DFT (PBEsol) gives a neutral Va_Li center (next to 3 Li and 3 N) in trigonal Li6NCl3 (space group P-3m1) (pure-element reservoirs, 40-atom supercell) a defect formation energy of 1.4 eV.